DFT results

the reaction O2* → 2 O* on Ru(10-15) precovered with 1.2 dmpd per nm², 1.69 nm² cell, dmpd: 2,4-dimethylpentadienyl / optB88-vdW//rev-vdW-DF2 (remark: the same calculation in rev-vdW-DF2 missed its lab check on clean surfaces' barriers) / activation barrier for the back reaction starting from separately adsorbed products 3.49 eV
the reaction SiH2Cl2* → SiHCl2* + H* on Ru/Si-terminated CsCl-type RuSi(110) precovered with 2.1 tmm per nm², 0.97 nm² cell, tmm: trimethylenemethane / r²SCAN+rVV10//rev-vdW-DF2 (remark: the same calculation in rev-vdW-DF2 missed its lab check on clean surfaces' barriers; the surface itself rearranges; the layer rearranges into a higher form than its reference, and a lower one may exist) / activation barrier for the back reaction starting from separately adsorbed products 0.82 eV / transition-state level on the energy profile, with the gas-phase reactant as zero -1.16 eV / change in transition-state energy from the clean surface, with both energies relative to the gas 0.35 eV
reaction NH* + O* → OH* + N* on Si-terminated CoSi2(111) precovered with 5.4 SiCl per nm², 1.12 nm² surface supercell / r²SCAN+rVV10//rev-vdW-DF2 (remark: the same calculation in rev-vdW-DF2 missed its lab check on clean surfaces' barriers; the surface itself rearranges; the products may have a lower form, or attract; only an estimate, as no saddle converged; the top lies below the separated reactants or products) / activation barrier for the back reaction starting from separately adsorbed products -0.32 eV
the reaction SiH2I2* → SiHI2* + H* on Si-terminated tetragonal WSi2(112) precovered with 4.8 CH3 per nm², 1.24 nm² cell / RPBE//rev-vdW-DF2 (remark: the surface itself rearranges; the layer rearranges into a higher form than its reference, and a lower one may exist) / activation barrier for the back reaction starting from separately adsorbed products 0.88 eV / transition-state level on the energy profile, with the gas-phase reactant as zero 2.27 eV
reaction Si3H8* → SiH3SiH2* + SiH3* on Ni/Si-terminated NiSi(111) precovered with 1.9 (Cp) per nm², 1.54 nm² surface supercell / RPBE//rev-vdW-DF2 / activation barrier for the back reaction starting from separately adsorbed products 2.54 eV / transition-state level on the energy profile, with the gas-phase reactant as zero 1.41 eV
reaction AlH(CH3)2* → Al(CH3)2* + H* on Al-terminated γ-TiAl(110) precovered with 8.8 Cl per nm², 1.37 nm² surface supercell / rev-vdW-DF2 (remark: this method missed its lab check on clean surfaces' barriers; the surface itself rearranges; the layer rearranges into a lower form than its reference; an adsorbed state may be short-lived; the layer has a lower arrangement that the search missed; counts from the reactant's rearranged layer; the top may be too high, as its layer is in a higher form than the reactant's; the search may have missed a lower arrangement of the layer; may include a further rebuilding of the surface; the layer is metastable) / activation barrier for the back reaction starting from separately adsorbed products 0.74 eV
CH3OH* → CH3* + OH* on Ir(211) precovered with 12.8 F atoms/nm², 1.09 nm² surface supercell / rev-vdW-DF2 (remark: this method missed its lab check on clean surfaces' barriers; the layer rearranges into a higher form than its reference, and a lower one may exist; the barrier may be far too high, as the path may not begin at the reactant's lowest pose) / activation barrier for the back reaction starting from separately adsorbed products 0.99 eV
elementary step SiH2I2(ads) → SiH2I(ads) + I(ads) on CO-precovered (5.7 nm⁻²) δ-Ni2Si(100) with Ni termination, indexed in the b < a < c setting, 1.05 nm² surface supercell / optB88-vdW//rev-vdW-DF2 (remark: the same calculation in rev-vdW-DF2 missed its lab check on clean surfaces' barriers; the layer rearranges into a higher form than its reference, and a lower one may exist) / activation barrier for the back reaction starting from separately adsorbed products 1.16 eV / transition-state level on the energy profile, with the gas-phase reactant as zero -1.18 eV / change in transition-state energy from the clean surface, with both energies relative to the gas 1.07 eV
reaction MoCp(CO)2* → Mo(CO)2* + (Cp)* on Mo(110) precovered with 11.4 O per nm², 1.75 nm² surface supercell / RPBE//rev-vdW-DF2 (remark: the layer rearranges into a higher form than its reference, and a lower one may exist; the layer has a lower arrangement that the search missed; the barrier may be far too high, as the path may not begin at the reactant's lowest pose; the surface itself rearranges; the saddle is mainly another motion than the bond's breaking) / activation barrier for the back reaction starting from separately adsorbed products 0.82 eV
H abstraction from CH3CH2I* forming CH3CHI* and H* on Rh(111) functionalized with 1.9 acac per nm², 1.57 nm² cell, acac: acetylacetonate / RPBE//rev-vdW-DF2 / activation barrier for the back reaction starting from separately adsorbed products 0.76 eV
reaction SiH3Cl* → SiH3* + Cl* on Si-terminated tetragonal MoSi2(112) precovered with 4.0 N(CH3)2 per nm², 1.24 nm² surface supercell / r²SCAN+rVV10//rev-vdW-DF2 (remark: the same calculation in rev-vdW-DF2 missed its lab check on clean surfaces' barriers; an adsorbed state may be short-lived; the barrier may be too low, as DFT didn't follow the whole path) / activation barrier for the back reaction starting from separately adsorbed products 2.17 eV
elementary step SiH4* → SiH3* + H* on the Si termination of Mo3Si(110) at 17.7 nm⁻² F precoverage, 1.35 nm² surface supercell / r²SCAN+rVV10//rev-vdW-DF2 (remark: the same calculation in rev-vdW-DF2 missed its lab check on clean surfaces' barriers; the surface itself rearranges; the layer rearranges into a higher form than its reference, and a lower one may exist; the barrier may be too high, as the path starts above the reactants' lowest state) / activation barrier for the back reaction starting from separately adsorbed products 0.59 eV
the reaction AlH(CH3)2* → Al(CH3)2* + H* on Al/Ni-terminated NiAl(110) precovered with 7.5 CH3 per nm², 0.94 nm² cell / optB88-vdW//rev-vdW-DF2 (remark: the same calculation in rev-vdW-DF2 missed its lab check on clean surfaces' barriers; the layer rearranges into a higher form than its reference, and a lower one may exist; an adsorbed state may be short-lived; the layer rearranges into a lower form than its reference; the layer has a lower arrangement that the search missed; counts from the reactant's rearranged layer; the top may be too high, as its layer is in a higher form than the reactant's) / activation barrier for the back reaction starting from separately adsorbed products 0.39 eV
the reaction SiH3CH3* → SiH2CH3* + H* on Si-terminated TaSi2(10-12) precovered with 7.9 CH3 per nm², 1.53 nm² cell / optB88-vdW//rev-vdW-DF2 (remark: the same calculation in rev-vdW-DF2 missed its lab check on clean surfaces' barriers; the surface itself rearranges; the layer rearranges into a higher form than its reference, and a lower one may exist; an adsorbed state may be short-lived; the layer has a lower arrangement that the search missed; counts from the reactant's rearranged layer; the top may be too high, as its layer is in a higher form than the reactant's; only an estimate, as no saddle converged) / activation barrier for the back reaction starting from separately adsorbed products 0.67 eV
the reaction CuCl* → Cu* + Cl* on Al-terminated θ-CuAl2(001) precovered with 5.5 Cu per nm², 1.46 nm² cell / rev-vdW-DF2 (remark: this method missed its lab check on clean surfaces' barriers; the surface itself rearranges; an adsorbed state may be short-lived; the layer has a lower arrangement that the search missed; the layer rearranges into a lower form than its reference; a lower path, on which other bonds change too, may exist) / activation barrier for the back reaction starting from separately adsorbed products 0.66 eV
dissociation of adsorbed SiH2Cl2 into SiH2Cl* and Cl* on Si-terminated NbSi2(10-12) bearing 7.8 CH3 per nm², 1.53 nm² surface supercell / r²SCAN+rVV10//rev-vdW-DF2 (remark: the same calculation in rev-vdW-DF2 missed its lab check on clean surfaces' barriers; the surface itself rearranges; the layer rearranges into a higher form than its reference, and a lower one may exist; may include a further rebuilding of the surface) / activation barrier for the back reaction starting from separately adsorbed products 1.33 eV